DFT results

| Compound | System | Theory | Wiberg bond order between chromium and the ligand's alcohol oxygen | Smallest Cr–O_carboxyl WBI | Largest Wiberg bond index between Cr and a carboxyl O of the ligand | Wiberg bond order of the Cr–hydroxide bond | Lowest Cr–O(H2O) WBI | Maximum Cr–OH₂ Wiberg bond index |
|---|---|---|---|---|---|---|---|---|
| [Cr(C$_{6}$H$_{5}$O$_{7}$)(OH)(H$_{2}$O)$_{2}$]⁻ in aqueous solution | octahedral, quartet, ligand bound by 1 alcohol O and 2 carboxyl O, protonated at carboxyl O; ligand, in any protonation state: citrate | ωB97M-V/SMD//B3LYP-D4 with no outer waters | 0.51 | 0.34 | 0.41 | 0.57 | 0.25 | 0.26 |